Crystal, Symmetry, Case, Method, Remark, Surface energy [J m⁻²]
YNbO₄, "P2₁, #4", "(100) slab, 10.2 Å film", vdW-DF-C09, doubtful: it includes the strain energy of another functional's geometry, 1.4
In₂GaN₃, "Cmc2₁, #36", "(100) slab, 5.2 Å film", PBEsol, doubtful: it includes the strain energy of another functional's geometry, 1.6